Computed values

LiBO₂ (lithium metaborate) in #122, Bᵢ | DFT-HSE06 (remark: further charges may be stable) | transition level ε(3+/+) measured from the VBM: 3.52 eV | transition level ε(3+/+) measured down from the CBM: 5.69 eV | transition level ε(+/−) measured from the VBM: 5.64 eV | transition level ε(+/−) measured down from the CBM: 3.57 eV | transition level ε(−/2−) measured from the VBM: 7.36 eV | transition level ε(−/2−) measured down from the CBM: 1.86 eV
chalcopyrite silver gallium telluride, Mn_Ga | r2SCAN+rVV10 with HSE06 band edges (remark: further charges may be stable) | transition level ε(0/−) measured from the VBM: 0.03 eV | transition level ε(0/−) measured down from the CBM: 1.21 eV
hexagonal BaTiO3 in P63/mmc, Ta on Ti's site, site 2a at 0 0 0 | r2SCAN with HSE06 band edges (remark: further charges may be stable; The perfect crystal gains by a distortion that a defect or a carrier set off in another calculation, so it is probably unstable at 0 K, and these numbers are for the undistorted form) | transition level ε(+/0) measured from the VBM: 3.31 eV
LiCa₂C₃H in #127, V_C, 2d site at (0, 0.5, 0) | DD-RSH-CAM | transition level ε(2+/+) measured from the VBM: 1.15 eV | transition level ε(2+/+) measured down from the CBM: 1.18 eV | transition level ε(+/0) measured from the VBM: 1.36 eV | transition level ε(+/0) measured down from the CBM: 0.97 eV | transition level ε(0/−) measured from the VBM: 1.80 eV | transition level ε(0/−) measured down from the CBM: 0.53 eV
B₆P (boron subphosphide) in #166, Ge_P | DD-RSH-CAM | transition level ε(0/−) measured from the VBM: 0.74 eV | transition level ε(0/−) measured down from the CBM: 2.62 eV
3R-MoS2 in R3m, Nb on Mo's site | DFT-HSE06 | transition level ε(0/−) measured from the VBM: 0.08 eV | transition level ε(0/−) measured down from the CBM: 1.20 eV
CaPt₃O₆ in #65, V_O, 8p position with fractional coordinates 0.21, 0.37, 0 | DFT-HSE06 | transition level ε(0/−) measured from the VBM: 0.33 eV | transition level ε(0/−) measured down from the CBM: 0.78 eV
Ba2MgGe2O7 in P-421m, Ge on Mg's site | r2SCAN with HSE06 band edges (remark: further charges may be stable) | transition level ε(2+/0) measured from the VBM: 3.79 eV | transition level ε(2+/0) measured down from the CBM: 1.73 eV
Bi₄Cu₄S₉ in #62, Hᵢ | DD-RSH-CAM | transition level ε(+/−) measured from the VBM: 1.60 eV | transition level ε(+/−) measured down from the CBM: 0.14 eV
Ga₂GeO₅ in #63, Oᵢ | r2SCAN with HSE06 band edges | transition level ε(3+/2+) measured from the VBM: 0.91 eV
TmPtSb in F-43m, interstitial H | DFT-HSE06 (remark: further charges may be stable; 4f levels left out) | transition level ε(+/−) measured from the VBM: 0.07 eV | transition level ε(+/−) measured down from the CBM: 0.55 eV
rock salt lead telluride, V_Te | DD-RSH-CAM (remark: further charges may be stable) | transition level ε(2+/0) measured from the VBM: 0.59 eV | transition level ε(2+/0) measured down from the CBM: 0.34 eV
WN₂ (tungsten dinitride) in #227, N_W | DFT-HSE06 (remark: From another starting structure this defect rearranged the whole cell, so a lower form exists, its energies are upper limits, and its levels may be wrong) | transition level ε(3+/2+) measured from the VBM: 1.18 eV | transition level ε(3+/2+) measured down from the CBM: 0.19 eV
a-O₀.₆Sc₀.₄, Cuᵢ, site-to-site average | DFT-HSE06 (remark: this method failed its lab check; a learned potential made the glass) | transition level ε(3+/+) measured from the VBM: 1.61 eV | transition level ε(3+/+) measured down from the CBM: 3.87 eV
Mo2O4(P2O7) in Pnma, O vacancy, site 4c at 0.05 0.25 0.08 | DD-RSH-CAM (remark: further charges may be stable) | transition level ε(+/0) measured from the VBM: 3.75 eV | transition level ε(+/0) measured down from the CBM: 2.48 eV
As2TeSe2 in C2/m, Mn on As's site, site 4i at 0.3 0 0.86 | DFT-HSE06 | transition level ε(0/−) measured from the VBM: 0.07 eV | transition level ε(0/−) measured down from the CBM: 0.92 eV